DFT results

CCSD(T)//ωB97X-D3(BJ) predicts that the polar dissociation of an isolated ZrF$_{2}$(OH) molecule to ZrF(OH)⁺ and F⁻ by electron impact (remark: not checked against measurements) has a 0 K thermochemical threshold energy of 10.33 eV.
r²SCAN-D4//PBE0-D3(BJ) predicts that the gas-phase reaction cyclo[C(CH2CH3)(SiI3)CHCHCHCH] → EtCp + SiI3 (remark: not checked against measurements) has a 298 K enthalpy of reaction of 227.8 kJ/mol.
r²SCAN on r²SCAN+rVV10 geometries gives a B atom (in BF2; bonded to 2 F, and to Si of the surface) of reacted BF3 (split into BF2 (on Si) and F (on Si)) on adsorbate-free Si(100) with buckled Si-Si dimers in a p(2×2) arrangement (coverage 0.85 per nm²) (remark: other products may be lower) a Bader effective charge of boron in the ground state of 1.13 e.
r²SCAN predicts that an O atom (bonded to 1 Ga and 2 Zn at 1.84 to 1.92 Å) in a-InGaZnO$_{4}$ (low density, 5.24 g/cc) (defect-free, quenched sample 4) (remark: such values missed their lab check; a learned potential made the glass) has a ¹⁷O C_Q of 5.35 MHz and an electric field gradient asymmetry parameter of 0.23.